adsorbate-free W(110), surface W atom (bonded to 10 W, and to O of the adsorbate; 0.1 Å above the adsorbate-free surface's top heavy atom) beside intact adsorbed EtOH, coverage 0.88 per nm²
functional: r2SCAN+rVV10
shortest W-W bond distance: 2.75 angstrom
largest bond length d(W–W): 3.19 angstrom
surface–adsorbate W–O bond length: 2.20 angstrom